First-principles data

crystal; symmetry; case; functional; remark; result; observed
SC16 GaAs; Pa-3; P substituting for Ga, 1 in 16; HSE06; -; "computed widest gap near the Fermi level 0.407 eV; computed gap between filled and empty levels 0.407 eV"; GaAs (phase not stated): band gap = 1.43 eV (low-temperature grown)
orthorhombic NbCa3N3; Cmcm; point defect C_N (6-fold site), on 1 of 12 sublattice sites; r²SCAN; doubtful: the cells may be in different spin or electronic states, so their differences needn't come from the stated change; computed widest gap near the Fermi level 0.601 eV; -
trirutile VTa2O6; -; point defect Au_Ta, on 1 of 8 sublattice sites; HSE06; "not the ground state; doubtful: the cell isn't fully relaxed"; "computed widest gap near the Fermi level 1.384 eV; computed gap between filled and empty levels 1.384 eV; net spin moment of the cell 8 μB; largest spin moment on one atom 1.659 μB"; -
rhombohedral GaIn3P2As2; R3m; point defect Sn_P (site 1 of 4), on 1 of 12 sublattice sites; HSE06; -; "computed widest gap near the Fermi level 0.201 eV; computed gap between filled and empty levels 0.000 eV"; -
monoclinic Pb8Cd8KCs15; Cm; -; BEEF-vdW; -; "computed widest gap near the Fermi level 0.261 eV; computed gap between filled and empty levels 0.261 eV"; -
monoclinic Zn3Cd2MgSe6; Cm; point defect V_Zn^{×} (site 3 of 3), calculated in a cell of 36 atoms; RS-DDH; -; "computed widest gap near the Fermi level 1.690 eV; net spin moment of the cell 2 μB; largest spin moment on one atom 0.254 μB"; -
cubic antiperovskite Na3TeH; -; -; HISS; -; "computed widest gap near the Fermi level 3.900 eV; computed gap between filled and empty levels 3.900 eV"; -
orthorhombic SnBa3S4; Pmm2; -; BEEF-vdW; -; "computed widest gap near the Fermi level 1.081 eV; computed gap between filled and empty levels 1.081 eV"; -